{"compound": "(010)-oriented intermetallic BaZnGa surface", "space_group": "Pnma", "system": "9.7-Å-thick slab", "method": "PBEsol", "density of states within about 0.2 eV of the Fermi level [states/eV per atom]": 0.597}
{"compound": "(112̄0)-oriented intermetallic BaMgAgGa surface", "space_group": "R3m", "system": "7.0-Å-thick slab", "method": "PBEsol", "density of states within about 0.2 eV of the Fermi level [states/eV per atom]": 0.802}
{"compound": "Rh5Si3", "space_group": "Pbam", "system": "(010) surface, 10.1 Å film", "method": "r2SCAN", "density of states within about 0.2 eV of the Fermi level [states/eV per atom]": 0.557}
{"compound": "intermetallic VPd₂Cu", "space_group": "P4/mmm", "method": "vdW-DF3-opt1", "density of states within about 0.2 eV of the Fermi level [states/eV per atom]": 0.890}